Calculated properties

ordered Ge0.625Si0.375 in Cm, monoclinic, (010) biaxial strain, ε = +1%; HSE06 hybrid DFT; lowest zone-center optical phonon frequency (negative if imaginary) 77.90 cm⁻¹